Simulation summary

With the study of adsorption in BEEF-vdW (on RPBE's structures), we obtain for the (010) surface of YTl2 (Cmmm) a σ_BEEF-vdW(ΔE_ads(O)) of 0.54 eV. With the study of adsorption in BEEF-vdW (on RPBE's structures), we obtain for the (101̄4) surface of Ti₂CN (R3̄m) a σ_BEEF-vdW(ΔE_ads(O)) of 0.12 eV. Calculations on the (010) surface of VMo (Cmmm) with the study of adsorption in BEEF-vdW (on RPBE's structures) yield a σ_BEEF-vdW(ΔE_ads(O)) of 0.19 eV, a σ_BEEF-vdW(ΔE_ads(N)) of 0.29 eV and a BEEF-vdW ensemble uncertainty in the adsorption energy difference between N and O of 0.31 eV. With the study of adsorption in BEEF-vdW (on RPBE's structures), we obtain for the (310) surface of La₅PdSe₄ (I4/m) (slab: large) a σ_BEEF-vdW(ΔE_ads(O)) of 0.35 eV, a BEEF-vdW uncertainty in the adsorption energy of CO of 0.21 eV and a BEEF-vdW ensemble uncertainty in the adsorption energy difference between O and CO of 0.31 eV. Calculations on the (001) surface of TiTa₃B₄ (Pmm2) with the study of adsorption in BEEF-vdW (on RPBE's structures) yield a σ_BEEF-vdW(ΔE_ads(O)) of 0.21 eV. With the study of adsorption in BEEF-vdW (on RPBE's structures), we obtain for the (211) surface of CuAl2-type diiron boride a σ_BEEF-vdW(ΔE_ads(O)) of 0.15 eV. Calculations on the (112) surface of Mn₂Ni₅Ge (P4/mmm) with the study of adsorption in BEEF-vdW (on RPBE's structures) yield a σ_BEEF-vdW(ΔE_ads(O)) of 0.23 eV. With the study of adsorption in BEEF-vdW (on RPBE's structures), we obtain for the (101̄1) surface of CaAl₂Ge₂ (P3̄m1) (slab: large) a σ_BEEF-vdW(ΔE_ads(O)) of 0.54 eV. With the study of adsorption in BEEF-vdW (on RPBE's structures), we obtain for the (111) surface of Zr₄Ni₂N (Fd3̄m) a σ_BEEF-vdW(ΔE_ads(O)) of 0.23 eV. With the study of adsorption in BEEF-vdW (on RPBE's structures), we obtain for the (112̄0) surface of Fe₅Co₂ (R3̄m) a σ_BEEF-vdW(ΔE_ads(O)) of 0.20 eV. With the study of adsorption in BEEF-vdW (on RPBE's structures), we obtain for the (101̄) surface of Sc₆Sb₅Se (C2/m) a σ_BEEF-vdW(ΔE_ads(O)) of 0.34 eV. Calculations on the (211) surface of dihafnium silicide (I4/mcm) with the study of adsorption in BEEF-vdW (on RPBE's structures) yield a σ_BEEF-vdW(ΔE_ads(O)) of 0.30 eV. With the study of adsorption in BEEF-vdW (on RPBE's structures), we obtain for the (105) surface of tetragonal yttrium disilicide a σ_BEEF-vdW(ΔE_ads(O)) of 0.39 eV. Calculations on the (0001) surface of palladium ditelluride (P3̄m1) with the study of adsorption in BEEF-vdW (on RPBE's structures) yield a σ_BEEF-vdW(ΔE_ads(O)) of 0.21 eV, a BEEF-vdW uncertainty in the adsorption energy of OOH of 0.30 eV and a BEEF-vdW ensemble uncertainty in the adsorption energy difference between O and OOH of 0.19 eV. Calculations on the (010) surface of Ti₂Ta₃B₆ (Cmmm) with the study of adsorption in BEEF-vdW (on RPBE's structures) yield a σ_BEEF-vdW(ΔE_ads(O)) of 0.21 eV. With the study of adsorption in BEEF-vdW (on RPBE's structures), we obtain for the (001) surface of Mn₂CoSn₃ (Cmmm) a σ_BEEF-vdW(ΔE_ads(O)) of 0.19 eV.